First-principles data

Compound & Symmetry & System & measured & Functional & Remark & Result \\
\hline
Al2TeS & P4/mmm & on the lattice of Ga2TeS & - & r²SCAN & - & nearest-neighbor distance averaged over all atoms 2.789 Å; average nearest-neighbor distance at the 6-coordinate Al site 2.791 Å \\
c-zirconia & - & - & ZrO2 (monoclinic, P21/c): formation enthalpy -3.737 eV/atom (298 K) & PBEsol & - & formation energy per atom -3.52 eV atom⁻¹ \\
tetragonal Nb2Mn & No. 139 & - & - & HSE06 & - & mean atomic volume 15.5 Å³/atom \\
tetragonal PbSeS & No. 127 & - & - & HISS+SOC & - & mean atomic volume 25.1 Å³/atom \\
orthorhombic La2YSbAs & No. 26 & - & - & PET-MAD-S 1.6 (machine-learned potential) & - & formation energy per atom -1.33 eV atom⁻¹ \\
calcite-type indium borate & - & +1% [1-100] uniaxial strain & - & LDA & - & E(ε) − E(0) 0.730 meV/atom; uniaxial stress σ (positive in tension) 2.262 GPa \\
trigonal GePb2 & No. 164 & - & - & r²SCAN & - & calculated density 9.343 g/cm³; nearest-neighbor distance averaged over all atoms 3.080 Å; a-axis length 3.429 Å; cell parameter along the c axis 34.00 Å; average nearest-neighbor distance at the 4-coordinate Pb site 3.397 Å \\
tetragonal Ba4Zr3S10 & No. 139 & uniaxial ε_[110] = +3%, ε_⊥ = 0 & - & PBE0 & - & theoretical E_gap 1.89 eV \\
LaAu7O12 & Im-3 & - & - & LDA & doubtful: it includes the strain energy of another functional's geometry & formation energy per atom -0.71 eV atom⁻¹ \\
rhombohedral Ta6Pt7 & No. 166 & - & - & LDA & - & DOS within ~0.4 eV of E_F 0.789 states/eV per atom \\
Al5BN5P & Cm & - & - & PBEsol & - & mean atomic volume 10.9 Å³/atom \\
hexagonal U2NiHgSn2 & No. 187 & - & - & SOGGA11 & - & DOS within ~0.2 eV of E_F 1.565 states/eV per atom; largest local magnetic moment (spin contribution) 0.000 Bohr magnetons \\